First-principles data

alpha-quartz GeO2 (P3121), (0001) surface, 9.5 Å film | PET-OMAD-S (machine-learned potential) | surface energy σ 0.65 J m⁻²
Li2TaNbO6 (R-3), (11-20) surface, 7.7 Å film | PBE (remark: doubtful: it includes the strain energy of another functional's geometry) | surface energy σ 1.06 J m⁻²
ordered NaTa0.5Nb0.5O3 (R-3, rhombohedral), (11-20) slab, thickness t = 5.5 Å | PET-OMat-S (machine-learned potential) | surface energy σ 0.68 J m⁻²
HfZrC2 (P-6m2), (11-20) surface, 8.3 Å film | PBEsol | surface energy σ 3.63 J m⁻²
TiMo2 (Fmmm, orthorhombic), (010) slab, thickness t = 9.1 Å | PBE | surface energy σ 2.38 J m⁻²
La2PtAu (Amm2, orthorhombic), (010) slab, thickness t = 5.9 Å | PBEsol | surface energy σ 1.09 J m⁻²
HfTiN (Cmmm, orthorhombic), (010) slab, thickness t = 3.7 Å | r2SCAN+rVV10 (remark: doubtful: it includes the strain energy of another functional's geometry) | surface energy σ 2.95 J m⁻²
HPbOBr (Pnma, orthorhombic), (100) slab, thickness t = 7.3 Å | PET-OMat-S (machine-learned potential) | surface energy σ 0.24 J m⁻²